Computed values

vacuum-separated HfO$_2$ (001) slab containing 4 cation planes and constructed from the tetragonal structure (space group P42/nmc), H$_2$O adsorbed on both surfaces at 2 per 25 Å² each, indexed to lattice parameters 3.6, 3.6 and 5.2 Å | r2SCAN on r2SCAN+rVV10 geometries (remark: not checked against measurements; the film left that phase as it relaxed, and what it became depends on the search) | excess energy per surface area (mean of both faces, relative to the crystal and free H2O at 0 K) -0.316 J/m² | energy relative to the bulk monoclinic (P21/c) phase and free H2O at 0 K 22.3 meV per cation